[ωB97X-D3(BJ)] gaseous VF⁺, quartet, cation of: vanadium monofluoride: distance between the vanadium and fluorine atoms = 1.723 Å
[ωB97X-D3(BJ)] gaseous VF, name: vanadium monofluoride: distance between the vanadium and fluorine atoms = 1.791 Å